TaNi4Al5 [P4/mmm]
functional: r2SCAN
real part of the dielectric constant at a wavelength of 633 nm: -3.8
optical dielectric constant (imaginary part, 633 nm): 17

NaTb(SO4)2·H2O [P3121]
functional: r2SCAN
mass density: 3.79 g/cm3

La2Ir4GeSb3 [P-4m2]
functional: r2SCAN
small-sphere absorption in water over the 400–700 nm range: 15 μm²/μm³
small-sphere absorption in water over the 700–1350 nm range: 6.9 μm²/μm³

ZnInGa2 [P4/mmm]
functional: r2SCAN
average partial charge on zinc by Bader partitioning: 0.04 e
average partial charge on indium by Bader partitioning: 0.14 e
average partial charge on gallium by Bader partitioning: -0.09 e